1. full-Heusler FeCo₂Ga, -1.5% [111] uniaxial strain: DFT-r2SCAN net spin moment 1.29 μ_B/atom [measured: unstrained FeCo2Ga (Fm-3m): saturation moment per atom 1.29 μB (at 4.2 or 5 K)]
2. BaPdGe3 (I4mm), at 0.5 GPa: DFT-PBEsol V/N 21.0 Å³/atom